Calculated properties

When the neutral V$_\text{Sc}$ defect (next to 4 In and 8 Sc) in Sc$_{6}$InGa [#123] (32 atoms/cell) is calculated with HISS, the mean density of states in a window of roughly ±0.4 eV centred on E$_{F}$ is 1.034 states/eV per atom.
We ran HSE12s on the Nb$_\text{W}$ defect in W$_{3}$Ag [#221] (1 out of 24) and found that its mean density of states in a window of roughly ±0.4 eV centred on E$_{F}$ is 0.467 states/eV per atom.